Simulation summary

## 4H-SiC, H–vacancy complex (Hᵢ–v_Si), polytype 4H, quasicubic (k) site of the Si sublattice, defect charge -2, total spin 1/2, local symmetry ≈ C1
DD-PBE0 on HSE06 geometries results
net spin on all the C atoms: 0.92 electrons
net spin on all the H atoms: 0.02 electrons
net spin on all the Si atoms: 0.06 electrons